* bare Al(111), surface Al atom (bonded to 9 Al, and to C of the adsorbate; 0.1 Å above the adsorbate-free surface's top heavy atom) beside the adsorbed product of the step CoCp(CO)2 → Co(C5H5)(CO)* + CO*, coverage 0.91 per nm²: r2SCAN+rVV10 (remark: the product may have lower forms) shortest Al-Al bond distance 2.81 Å, longest Al–Al bond length 2.88 Å, substrate–adsorbate bond distance d(Al–C) 2.00 Å